DFT results

a Si dangling bond (backed by three Si) with added O near the interface of nitrided SiO2 on Si(001), 1.4 Å into the Si from interface 1 by TASK (remark: one site in one model; shallow levels aren't counted; a lower structure may be missing; the passivant also bonds to other atoms; the defect moves or rebonds away from this site) -> stable charge state at the Si VBM 0.00 e, stable defect charge at the n-type limit of the Si gap (E_F = E_CBM) -1 e
Si4O5N2/Si(001), Si dangling bond (backed by three Si, a model of the Pb1 centre) with added S near the interface, 1.1 angstroms inside the silicon from interface 2 by HISS (remark: one site in one model; shallow levels aren't counted; a lower structure may be missing; the passivant also bonds to other atoms) -> stable charge state at the Si VBM 1 e, stable defect charge at the n-type limit of the Si gap (E_F = E_CBM) -1 e
H interstitial close to the Si(001)/HfSiO4 interface, 0.2 Å into the amorphous HfSiO4 from interface 2, the lower (001) face of Si against HfSiO4, bonded to 2 Si at charge +1, bonded to 1 Si at charge -1 by r²SCAN (remark: one site in one model; shallow levels aren't counted) -> stable charge state at the Si VBM 1 e, stable defect charge at the n-type limit of the Si gap (E_F = E_CBM) -1 e
O interstitial close to the Si(001)/HfO2 interface, lower Si(001)/HfO2 interface 2, 0.6 Å into the Si, charge +2 bonded to 2 Si, charge 0 bonded to 2 Si by HISS (remark: one site in one model; shallow levels aren't counted) -> stable charge state at the Si VBM 2 e, stable defect charge at the n-type limit of the Si gap (E_F = E_CBM) 0.00 e